Formula	Method	Remark	Energy of the surface-bond-breaking configuration relative to the lowest-energy intact configuration [eV]
a 2-atom Ru cluster on α-cristobalite SiO2(101) with 4.9 F per nm²	r²SCAN+rVV10	this method missed its lab check; reactions weren't searched for, so a lower one may exist	-0.81
a 4-atom W cluster on TiN(111), with a full layer of NH in the places of the next N	r²SCAN+rVV10	an idealized termination; this method missed its lab check; reactions weren't searched for, so a lower one may exist	-5.16
W_6 supported on CH3-passivated Si(111), every top-layer Si atom capped by a single CH3	r²SCAN+rVV10	this method missed its lab check; reactions weren't searched for, so a lower one may exist	0.13
Mn_6 on clean distorted-cubic TaN(100)	GGA-PBEsol	a soft, vacancy-free slab, unlike the real crystal; the same calculation in r2SCAN+rVV10 missed its lab check; reactions weren't searched for, so a lower one may exist	-0.19